We ran PET-OMat-S (machine-learned potential) on CaYPt4Zn2 (space group P-6m2) and found that its shear modulus (VRH average) is 36.27 GPa, its Hill-averaged Young's modulus is 94.81 GPa, its elastic stiffness coefficient c11 is 157.7 GPa, its elastic stiffness coefficient c12 is 88.01 GPa, its elastic stiffness coefficient c13 is 46.26 GPa and its elastic stiffness coefficient c33 is 99.03 GPa.
When trigonal Ta₅V (space group P3̄m1, No. 164) is calculated with GGA-PBEsol, the shear modulus (VRH average) is 65.21 GPa, the Hill-averaged Young's modulus is 176.8 GPa, the elastic stiffness coefficient c11 is 292.1 GPa, the elastic stiffness coefficient c12 is 163.0 GPa, the elastic stiffness coefficient c13 is 157.7 GPa and the elastic stiffness coefficient c33 is 297.4 GPa.
When monoclinic HgZn₅S₄Te₂ (space group Cm, No. 8) is calculated with PET-MAD-S 1.6 (machine-learned potential), the shear modulus (VRH average) is 25.93 GPa, the Hill-averaged Young's modulus is 68.04 GPa, the polycrystalline Poisson's ratio ν (Hill average) is 0.312, the isotropic aggregate V_P is 4.200 km s⁻¹, the v_t (polycrystal) is 2.196 km s⁻¹ and the Debye temperature Θ_D from the average sound velocity is 255.6 K.
When AgMg2BO4 (space group I-42m) is calculated with PET-OMat-S (machine-learned potential), the shear modulus (VRH average) is 52.05 GPa, the Hill-averaged Young's modulus is 138.0 GPa, the elastic stiffness coefficient c11 is 216.6 GPa, the elastic stiffness coefficient c12 is 103.9 GPa, the elastic stiffness coefficient c13 is 109.9 GPa and the elastic stiffness coefficient c33 is 140.4 GPa.
We ran PET-MAD-S 1.6 (machine-learned potential) on rhombohedral CuAgSn (space group R3̄m, No. 166) and found that its shear modulus (VRH average) is 21.96 GPa, its Hill-averaged Young's modulus is 60.29 GPa, its elastic stiffness coefficient c11 is 130.4 GPa, its elastic stiffness coefficient c12 is 63.08 GPa, its elastic stiffness coefficient c13 is 51.39 GPa and its elastic stiffness coefficient c33 is 120.2 GPa.
When orthorhombic Sr₂Zn₃O₅ (space group Immm, No. 71) is calculated with PET-OMat-S (machine-learned potential), the shear modulus (VRH average) is 51.54 GPa, the Hill-averaged Young's modulus is 132.8 GPa, the polycrystalline Poisson's ratio ν (Hill average) is 0.289, the isotropic aggregate V_P is 5.578 km s⁻¹, the v_t (polycrystal) is 3.039 km s⁻¹ and the Debye temperature Θ_D from the average sound velocity is 424.6 K.
When tetragonal Ba₄H₄At₃Cl (space group I4mm, No. 107) is calculated with PET-MAD-S 1.6 (machine-learned potential), the shear modulus (VRH average) is 11.47 GPa, the Hill-averaged Young's modulus is 28.39 GPa, the ω_max(Γ) of the simulation cell is 934.1 cm⁻¹, the mixing energy relative to BaHAt and BaHCl in the P4/nmm structure is 24.28 meV per atom, the polycrystalline Poisson's ratio ν (Hill average) is 0.238 and the isotropic aggregate V_P is 2.458 km s⁻¹.
When cubic CsKHgTe (space group F4̄3m, No. 216) is calculated with PET-OMat-S (machine-learned potential), the shear modulus (VRH average) is 5.32 GPa, the Hill-averaged Young's modulus is 13.87 GPa, the elastic stiffness coefficient c11 is 19.28 GPa, the elastic stiffness coefficient c12 is 8.02 GPa, the elastic stiffness coefficient c44 is 5.12 GPa and the polycrystalline Poisson's ratio ν (Hill average) is 0.304.
We ran GGA-PBEsol on hexagonal tungsten silicide and found that its shear modulus (VRH average) is 158.1 GPa, its Hill-averaged Young's modulus is 387.4 GPa, its elastic stiffness coefficient c11 is 454.5 GPa, its elastic stiffness coefficient c12 is 86.53 GPa, its elastic stiffness coefficient c13 is 149.6 GPa and its elastic stiffness coefficient c33 is 440.1 GPa. As measured, WSi2 (I4/mmm) has a shear modulus of 204 GPa and a Young's modulus of 468 GPa.
We ran HSEsol on orthorhombic Pt₂Cu₃Ni₃ (space group Fmmm, No. 69) (remark: doubtful) and found that its shear modulus (VRH average) is 60.41 GPa, its Hill-averaged Young's modulus is 163.5 GPa, its mixing energy relative to PtNi₃ and PtCu₃ in the Pm3̄m structure is 10.94 meV per atom, its polycrystalline Poisson's ratio ν (Hill average) is 0.353, its isotropic aggregate V_P is 4.580 km s⁻¹ and its v_t (polycrystal) is 2.182 km s⁻¹.
We ran SevenNet-0 (machine-learned potential) on monoclinic Na₂HOCl (space group P2₁/m, No. 11) and found that its shear modulus (VRH average) is 7.64 GPa, its Hill-averaged Young's modulus is 20.70 GPa, its ω_max(Γ) of the simulation cell is 3654 cm⁻¹, its polycrystalline Poisson's ratio ν (Hill average) is 0.354, its isotropic aggregate V_P is 4.054 km s⁻¹ and its v_t (polycrystal) is 1.926 km s⁻¹.
When Hf2Au3Rh (space group P4mm) is calculated with MACE-MPA-0 (machine-learned potential), the shear modulus (VRH average) is 54.66 GPa, the Hill-averaged Young's modulus is 148.7 GPa, the elastic stiffness coefficient c11 is 199.7 GPa, the elastic stiffness coefficient c12 is 171.8 GPa, the elastic stiffness coefficient c13 is 136.3 GPa and the elastic stiffness coefficient c33 is 322.4 GPa.
We ran SevenNet-0 (machine-learned potential) on LaWF6 (space group Fm-3m) and found that its shear modulus (VRH average) is 27.24 GPa, its Hill-averaged Young's modulus is 73.97 GPa, its elastic stiffness coefficient c11 is 203.4 GPa, its elastic stiffness coefficient c12 is 28.28 GPa, its elastic stiffness coefficient c44 is 9.01 GPa and its polycrystalline Poisson's ratio ν (Hill average) is 0.358.
We ran PET-OMat-S (machine-learned potential) on hexagonal Ba₂Mg₂Bi₂O (space group P6₃/mmc, No. 194) and found that its shear modulus (VRH average) is 19.60 GPa, its Hill-averaged Young's modulus is 49.38 GPa, its elastic stiffness coefficient c11 is 59.53 GPa, its elastic stiffness coefficient c12 is 30.18 GPa, its elastic stiffness coefficient c13 is 19.60 GPa and its elastic stiffness coefficient c33 is 52.58 GPa.
When tetragonal PdCu₂Ag (space group P4/mmm, No. 123) is calculated with PET-OMAD-S (machine-learned potential), the shear modulus (VRH average) is 48.60 GPa, the Hill-averaged Young's modulus is 131.6 GPa, the elastic stiffness coefficient c11 is 203.1 GPa, the elastic stiffness coefficient c12 is 115.5 GPa, the elastic stiffness coefficient c13 is 137.3 GPa and the elastic stiffness coefficient c33 is 162.1 GPa.
When monoclinic SnPb₂ZnSeTe₃ (space group Pm, No. 6) is calculated with GGA-PBEsol, the shear modulus (VRH average) is 17.69 GPa, the Hill-averaged Young's modulus is 44.92 GPa, the ω_max(Γ) of the simulation cell is 154.0 cm⁻¹, the mixing energy relative to Pb₃ZnSeTe₃ and Sn₃ZnSeTe₃ in the Amm2 structure is -0.801 meV per atom, the polycrystalline Poisson's ratio ν (Hill average) is 0.270 and the isotropic aggregate V_P is 2.787 km s⁻¹.